{"compound": "TiSrSb", "space_group": "I4/mmm, No. 139", "system": "(110)-plane biaxial strain: +1%, cell clamped out of plane", "method": "DFT-PBEsol", "remark": "without LO-TO splitting", "ω_max(Γ) [cm-1]": 221}
{"compound": "Ti2PdSi2", "space_group": "P4/mbm", "method": "WC", "calculated Eg [eV]": 0.00}
{"compound": "YLaRbKTe4", "space_group": "P2/m, No. 10", "system": "-0.8% isotropic strain within the (001) plane", "method": "hybrid DFT (HSE06)", "calculated Eg [eV]": 2.06}
{"compound": "GaInCu2Se2Te2", "space_group": "C2, No. 5", "method": "r2SCAN+rVV10", "V/N [Å^3/atom]": 25.5}